First-principles data

We ran ωB97M-V/SMD//B3LYP-D4 on hydrolytic Si–N scission mediated by aqueous HF in a SiF3-NHSiH3 cluster representing silicon nitride (explicit solvation by 3 further H2O, 1 mol dm⁻³ etchant, by an associative mechanism) (remark: this method missed its lab check; the change with temperature is unreliable; another path, with a much lower barrier, may be taken instead; rough, as its top isn't a saddle; ωB97M-V's Si-N barriers are far below those from measured etch rates) and found that its overall free-energy barrier ΔG‡ (80 °C, largest climb from the reactants or any earlier minimum) is 40.0 kJ/mol and its log10 of the reaction rate per bond in 1/s from the Eyring equation at 80 °C with 1 M etchant is 7.0.

When cleavage of the Si–C bond in Si(OH)2F-CH3, a molecular model of low-k organosilicate glass, by aqueous HF (explicit solvation by 3 further H2O, 1 mol dm⁻³ etchant, by an associative mechanism) is calculated with ωB97M-V/SMD//B3LYP-D4 (remark: this method missed its lab check; the change with temperature is unreliable), the overall free-energy barrier ΔG‡ (80 °C, largest climb from the reactants or any earlier minimum) is 160.3 kJ/mol and the log10 of the reaction rate per bond in 1/s from the Eyring equation at 80 °C with 1 M etchant is -10.8.

When OH⁻-mediated Si–N bond scission in the SiCN model cluster Si(OH)3-N(CH3)2 in water (explicit solvation by 3 further H2O, 1 mol dm⁻³ etchant, by an associative mechanism) is calculated with ωB97M-V/SMD//B3LYP-D4 (remark: this method missed its lab check; the change with temperature is unreliable; ωB97M-V's Si-N barriers are far below those from measured etch rates), the overall free-energy barrier ΔG‡ (80 °C, largest climb from the reactants or any earlier minimum) is 53.4 kJ/mol and the log10 of the reaction rate per bond in 1/s from the Eyring equation at 80 °C with 1 M etchant is 5.0.

When the aqueous cleavage of the Si-O bond of Si(OH)-O at a bridgehead of the cage Si(OSiH2O)3SiH (a cluster model of SiO2) by H3PO4 (3 further explicit waters, etchant at 1 mol/L, associative path) is calculated with ωB97M-V/SMD//B3LYP-D4 (remark: this method missed its lab check; the change with temperature is unreliable), the overall free-energy barrier ΔG‡ (80 °C, largest climb from the reactants or any earlier minimum) is 85.8 kJ/mol, the log10 of the reaction rate per bond in 1/s from the Eyring equation at 80 °C with 1 M etchant is 0.2, the overall free-energy barrier ΔG‡ (160 °C, largest climb from the reactants or any earlier minimum) is 105.0 kJ/mol and the log10 of the reaction rate per bond in 1/s from the Eyring equation at 160 °C with 1 M etchant is 0.3.

When the attack of aqueous F⁻, accompanied by NH4⁺, on SiO2 (modeled by the Si(OSiH3)2F-OSiH3 cluster) with rupture of the Si–O bond (3 additional explicit water molecules, 1 M preassociated etchant, associative pathway) is calculated with ωB97M-V/SMD//B3LYP-D4 (remark: this method missed its lab check; the change with temperature is unreliable), the overall free-energy barrier ΔG‡ (80 °C, largest climb from the reactants or any earlier minimum) is 84.8 kJ/mol and the lg(k/s⁻¹) per bond from Eyring theory at 80 °C and c(preassociated etchant) = 1 mol/L is 0.3.

When the reaction in which Cl2 oxidizes the Si-Si bond of the silicon model cluster Si(SiH3)F2-SiH3 in water (1 M etchant, +3 explicit H2O, multi-step oxidation) is calculated with ωB97M-V/SMD//B3LYP-D4 (remark: this method missed its lab check; the change with temperature is unreliable), the overall free-energy barrier ΔG‡ (80 °C, largest climb from the reactants or any earlier minimum) is 76.9 kJ/mol and the log10 of the reaction rate per bond in 1/s from the Eyring equation at 80 °C with 1 M etchant is 1.5.

When the F⁻-assisted reaction Si(OH)F2-OSiH3 + H2O (aq, Si-O cleavage, SiO2 cluster model) (explicit solvation by 3 further H2O, 1 mol dm⁻³ etchant, by an associative mechanism) is calculated with ωB97M-V/SMD//B3LYP-D4 (remark: this method missed its lab check; the change with temperature is unreliable), the Δ‡G at 80 °C (greatest increase from the reactants or any preceding local minimum, counting those off the path) is 61.7 kJ/mol and the log10 of the reaction rate per bond in 1/s from the Eyring equation at 80 °C with 1 M etchant is 3.7.

When aqueous-phase Si–N bond cleavage by H2O in the silicon nitride model cluster SiF3-NHSiH3 (microsolvated by 3 additional waters, in pure water, associative channel) is calculated with ωB97M-V/SMD//B3LYP-D4 (remark: this method missed its lab check; the change with temperature is unreliable; ωB97M-V's Si-N barriers are far below those from measured etch rates), the overall free-energy barrier ΔG‡ (80 °C, largest climb from the reactants or any earlier minimum) is 33.7 kJ/mol, the log10 k (Eyring, per bond, k in s⁻¹, 80 °C, pure water) is 7.9, the overall free-energy barrier ΔG‡ (160 °C, largest climb from the reactants or any earlier minimum) is 45.9 kJ/mol and the log10 k (Eyring, per bond, k in s⁻¹, 160 °C, pure water) is 7.4.

We ran ωB97M-V/SMD//B3LYP-D4 on Si-O bond breaking by H3PO4(aq) in SiO2 modeled as a Si(OSiH3)F2-OSiH3 cluster (explicit solvation by 3 further H2O, 1 mol dm⁻³ etchant, by an associative mechanism) (remark: this method missed its lab check; the change with temperature is unreliable) and found that its overall free-energy barrier ΔG‡ (80 °C, largest climb from the reactants or any earlier minimum) is 71.8 kJ/mol, its log10 of the reaction rate per bond in 1/s from the Eyring equation at 80 °C with 1 M etchant is 2.2, its overall free-energy barrier ΔG‡ (160 °C, largest climb from the reactants or any earlier minimum) is 89.2 kJ/mol and its log10 of the reaction rate per bond in 1/s from the Eyring equation at 160 °C with 1 M etchant is 2.2.

We ran ωB97M-V/SMD//B3LYP-D4 on Si–Si bond breaking by F⁻ attack on SiH(SiH3)(OH)-SiH3 in water (cluster model for Si) (explicit solvation by 3 further H2O, 1 mol dm⁻³ etchant, by an associative mechanism) (remark: this method missed its lab check; the change with temperature is unreliable; rough, as its top isn't a saddle) and found that its overall free-energy barrier ΔG‡ (80 °C, largest climb from the reactants or any earlier minimum) is 65.9 kJ/mol and its log10 of the reaction rate per bond in 1/s from the Eyring equation at 80 °C with 1 M etchant is 3.1.

When aqueous Si–N bond hydrolysis in the silicon nitride model cluster Si(NH2)3-NH2 with assistance from H2PO4⁻ (explicit solvation by 3 further H2O, 1 mol dm⁻³ etchant, by an associative mechanism) is calculated with ωB97M-V/SMD//B3LYP-D4 (remark: this method missed its lab check; the change with temperature is unreliable; ωB97M-V's Si-N barriers are far below those from measured etch rates), the Δ‡G at 80 °C (greatest increase from the reactants or any preceding local minimum, counting those off the path) is 70.0 kJ/mol, the log10 of the reaction rate per bond in 1/s from the Eyring equation at 80 °C with 1 M etchant is 2.5, the Δ‡G at 160 °C (greatest increase from the reactants or any preceding local minimum, counting those off the path) is 70.6 kJ/mol and the log10 of the reaction rate per bond in 1/s from the Eyring equation at 160 °C with 1 M etchant is 4.4.

When Hf-O bond breaking by NH3(aq) in HfO2 modeled as a Hf(OH)3-OHf(OH)3 cluster (microsolvated by 3 extra waters, 1 mol/L etchant, metal binds the entering ligand first) is calculated with ωB97M-V/SMD//B3LYP-D4 (remark: this method missed its lab check; the change with temperature is unreliable; the metal has fewer neighbors than in many solids, so may react far more easily than its film; the metal may hold too few waters; ωB97M-V's barriers on metals are below measured ones; forms with a further bridge, which can be much lower, were left out), the overall free-energy barrier ΔG‡ (80 °C, largest climb from the reactants or any earlier minimum) is 69.0 kJ/mol and the log10 of the reaction rate per bond in 1/s from the Eyring equation at 80 °C with 1 M etchant is 2.7.

When the Ge–H oxidation reaction between GeH3-H and H2O2 in water (3 extra explicit waters, c(etchant) = 1 mol/L, oxidation in one step) is calculated with ωB97M-V/SMD//B3LYP-D4 (remark: this method missed its lab check; the change with temperature is unreliable; B3LYP-D4 and ωB97M-V disagree, so the saddle may be misplaced; probably too high, as this functional overestimates saddles with a long O-O bond; ωB97M-V's barriers for Ge and SiGe are far above those from measured etch rates), the overall free-energy barrier ΔG‡ (80 °C, largest climb from the reactants or any earlier minimum) is 177.2 kJ/mol and the log10 of the reaction rate per bond in 1/s from the Eyring equation at 80 °C with 1 M etchant is -13.3.

When hydrolysis of the Si–Ge bond in the SiGe cluster model Si(SiH3)2(OH)-GeH3 by H2O in aqueous solution (in neat water with 3 additional explicit waters, direct route without adduct formation) is calculated with ωB97M-V/SMD//B3LYP-D4 (remark: this method missed its lab check; the change with temperature is unreliable; ωB97M-V's barriers for Ge and SiGe are far above those from measured etch rates), the overall free-energy barrier ΔG‡ (80 °C, largest climb from the reactants or any earlier minimum) is 83.6 kJ/mol, the log10 k (Eyring, per bond, k in s⁻¹, 80 °C, pure water) is 0.5, the overall free-energy barrier ΔG‡ (160 °C, largest climb from the reactants or any earlier minimum) is 97.2 kJ/mol and the log10 k (Eyring, per bond, k in s⁻¹, 160 °C, pure water) is 1.2.

We ran ωB97M-V/SMD//B3LYP-D4 on the aqueous cleavage of the Si-O bond of Si(OH)2F-OSi(OH)3 (a cluster model of SiO2) by water (helped by NH4⁺) (explicit solvation by 3 further H2O, 1 mol dm⁻³ etchant, by an associative mechanism) (remark: this method missed its lab check; the change with temperature is unreliable) and found that its overall free-energy barrier ΔG‡ (80 °C, largest climb from the reactants or any earlier minimum) is 74.5 kJ/mol and its log10 of the reaction rate per bond in 1/s from the Eyring equation at 80 °C with 1 M etchant is 1.9.

We ran ωB97M-V/SMD//B3LYP-D4 on the reaction of OH⁻ with the cyclic SiF2O(SiH2O)2 cluster in water (strained SiO2 model, breaking the Si–O bond of SiF2-O) (explicit solvation by 3 further H2O, 1 mol dm⁻³ etchant, by an associative mechanism) (remark: this method missed its lab check; the change with temperature is unreliable) and found that its overall free-energy barrier ΔG‡ (80 °C, largest climb from the reactants or any earlier minimum) is 38.8 kJ/mol and its log10 of the reaction rate per bond in 1/s from the Eyring equation at 80 °C with 1 M etchant is 7.1.